First-principles data

We ran GFN1-xTB (tight binding) on In3GaN3As [Pm] (-3.6% uniaxial strain along [100], other dimensions held) and found that its strain-induced change in total energy is 10.33 meV atom⁻¹ and its uniaxial stress (tension positive) is -5.323 GPa. We ran LDA on wurtzite InSb (biaxially strained by +3% in the (11-20) plane, cell otherwise fixed) and found that its strain-induced change in total energy is 19.15 meV atom⁻¹ and its mean in-plane stress (negative in compression) is 2.861 GPa. When HfAgGa2 [P4/mmm, no. 123] (-1.5% (001) biaxial strain) is calculated with SevenNet-0 (machine-learned potential), the strain-induced change in total energy is 2.520 meV atom⁻¹ and the mean in-plane stress (negative in compression) is -1.554 GPa. We ran r2SCAN on 2H-SiC [P63mc] (+1% biaxial strain in the (0001) plane) and found that its strain-induced change in total energy is 3.591 meV atom⁻¹ and its mean in-plane stress (negative in compression) is 6.026 GPa. When K2PtH6 [Fm-3m] (+2.4% biaxial strain in the (110) plane, other dimensions held) is calculated with PET-OMat-S (machine-learned potential), the strain-induced change in total energy is 1.933 meV atom⁻¹ and the mean in-plane stress (negative in compression) is 0.796 GPa. We ran PBEsol+D3(BJ) on Cd8S7Se [P3m1, no. 156] (+4.5% strain along the [1-100] axis, no transverse cell relaxation) and found that its strain-induced change in total energy is 13.37 meV atom⁻¹ and its uniaxial stress (tension positive) is 3.759 GPa. We ran GFN1-xTB (tight binding) on Sn2GeSi [Pmm2, no. 25] (+1% strain along the [001] axis, no transverse cell relaxation) and found that its strain-induced change in total energy is 0.754 meV atom⁻¹ and its uniaxial stress (tension positive) is 0.828 GPa. We ran PBEsol on Pb5SSe4 [I4/mmm] (-2.25% biaxial strain in the (110) plane) and found that its strain-induced change in total energy is 14.66 meV atom⁻¹ and its mean in-plane stress (negative in compression) is -3.880 GPa.